Simulation summary

At the r²SCAN+rVV10 level, a gain peak (mostly the O-H stretch of weakly hydrogen-bonded OH bonded to Si; the 2nd highest in wavenumber of 3 such) in the infrared difference spectrum (after less before, reacting groups only, field normal to the surface, 20 cm-1 line width) of the step Hf-O-H* + ZrCl4 → Hf-O-ZrCl3* + HCl (earlier: HfCl4 binds at O-H and loses Cl as HCl, then H2O replaces the grafted group's Cl with OH, releasing HCl (three times)) on α-cristobalite SiO2(101) with a single-silanol density of 4.9 nm⁻² (simulation cell of 1.6 nm²) (remark: not checked against measurements; the product may have lower forms) shows an infrared intensity gained (per cell, as that of one line of the same height) of 140 km/mol.
At the r²SCAN+rVV10 level, a gain peak (mostly the O-H stretch of weakly hydrogen-bonded OH bonded to two Hf) in the infrared difference spectrum (after less before, reacting groups only, field normal to the surface, 20 cm-1 line width) of the step O-H* + SiH3(NSi2H6) → O-SiH3* + disilazane on hydroxyl-terminated monoclinic HfO2(-111) with 2.3 terminal and 2.3 bridged OH per nm² (simulation cell of 1.3 nm²) (remark: not checked against measurements; the product may have lower forms) shows an infrared intensity gained (per cell, as that of one line of the same height) of 14 km/mol.